Calculated properties

Formula  Symmetry  System  Functional  Average electron effective mass [m0]  lab value
In2O3  Pbcn  -  GGA-PBEsol  0.14  In2O3 (Ia-3): electron mass 0.3 m_e (crystalline)
triclinic K2Sb2TeSe3  P1  on the lattice of Rb2Sb2TeSe3  LDA  0.48  -